{"formula": "PbZnSe2", "sg": "I-42d", "xc": "optPBE-vdW", "me* [m₀]": 0.44}